First-principles data

crystal, space group, case, theory, result
ordered Sn0.3Ge0.3Si0.4, "Imm2, #44", -, GGA-PBE, d_max from Sn to its first coordination shell 2.646 angstrom
Ni3AgCu2Sn2, "Cmmm, #65", "biaxial ε∥ = +0.8%, (100) plane", GGA-PBE, d_max from Sn to its first coordination shell 2.922 angstrom; (100) out-of-plane strain -1.058 %